Computed values

Al4As6O21 [No. 190]; DFT (r2SCAN); bulk modulus K 45 GPa
Pt15MoS16 [No. 82]; DFT (r2SCAN); bulk modulus K 152 GPa
Li2Be7Nb2O11 [No. 156]; DFT (r2SCAN); bulk modulus K 195 GPa
TlBiO3 [No. 148]; r2SCAN+rVV10; bulk modulus K 43 GPa